Calculated properties

formula	system	theory	eQV_zz/h (⁶⁷Zn) [MHz]	Voronoi spin population of the atom [electrons]
wurtzite ZnO	Bi dopant on a Zn site, charge +2, spin 1/2, about C3v symmetry, nucleus: Zn with 4 O at 1.93 to 2.08 Å, 2.08 Å from the atom with the most spin, mean of 3 alike	DD-PBE0 on HSE06 geometries	24.0	0.001